First-principles data

[DD-PBE0 on HSE06 geometries] 4H-SiC, Ga_Si-F_i, 4H polytype, charge -1, spin 1/2, on the hexagonal site of Si, about C1 symmetry, nucleus: Si with 1 F at 1.79 Å and 4 C at 1.89 to 1.94 Å, 1.89 Å from the atom with the most spin (remark: this charge is never the stable one; the isotropic part lacks core polarization): ²⁹Si isotropic hyperfine coupling constant = 20.9 MHz, anisotropic ²⁹Si hyperfine constant b (A∥ = a + 2b) = 0.73 MHz
[DD-PBE0 on HSE06 geometries] diamond cubic Si (space group Fd-3m), Bi on Si's site next to Te on Si's site, charge 0, spin 1/2, about C3v symmetry, nucleus: Si with 4 Si at 2.36 Å, 4.48 Å from the atom with the most spin, mean of 3 alike, the higher in isotropic coupling's size of 2 such (remark: probably depends on the cell's size; the isotropic part lacks core polarization): ²⁹Si isotropic hyperfine coupling constant = -21.7 MHz, anisotropic ²⁹Si hyperfine constant b (A∥ = a + 2b) = 0.12 MHz
[DFT-HSE06] HfSiO4 (space group I41/amd), Ti on Hf's site next to a vacancy of O, charge -2, spin 1, about Cs symmetry, nucleus: Si with 4 O at 1.58 to 1.65 Å, 3.16 Å from the atom with the most spin (remark: the isotropic part lacks core polarization): ²⁹Si isotropic hyperfine coupling constant = -5.92 MHz, anisotropic ²⁹Si hyperfine constant b (A∥ = a + 2b) = -0.48 MHz
[PBEsol on HSE06 geometries] β-Si3N4 (space group P63/m), vanadium (V, which isn't a vacancy) on Si's site, charge 0, spin 1/2, about Cs symmetry, nucleus: Si with 4 N at 1.71 to 1.74 Å, 3.01 Å from the atom with the most spin (remark: the isotropic part lacks core polarization): ²⁹Si isotropic hyperfine coupling constant = -31.1 MHz, anisotropic ²⁹Si hyperfine constant b (A∥ = a + 2b) = -1.56 MHz
[r2SCAN on HSE06 geometries] α-quartz SiO2, Re_Si defect, charge 0, spin 1/2, about C2 symmetry, nucleus: Si with 4 O at 1.60 to 1.63 Å, 3.13 Å from the atom with the most spin, mean of 2 alike (remark: the isotropic part lacks core polarization): ²⁹Si isotropic hyperfine coupling constant = -5.18 MHz, anisotropic ²⁹Si hyperfine constant b (A∥ = a + 2b) = -0.87 MHz
[PBEsol on HSE06 geometries] zinc-blende SiGe, F_i-O_i, an ordered alloy, charge 0, spin 1/2, about Cs symmetry, nucleus: Si with 4 Ge at 2.39 to 2.40 Å, 5.95 Å from the atom with the most spin (remark: this charge is never the stable one; sensitive to the k-mesh; the isotropic part lacks core polarization): ²⁹Si isotropic hyperfine coupling constant = -14.7 MHz, anisotropic ²⁹Si hyperfine constant b (A∥ = a + 2b) = -1.69 MHz